Calculated properties

La₅Ni₂Al₃ (space group Cmcm) by DFT-r2SCAN -> volume per atom 26 Å3/atom
CdSn₂GeSe₄ (space group R3m) by DFT-r2SCAN -> volume per atom 27 Å3/atom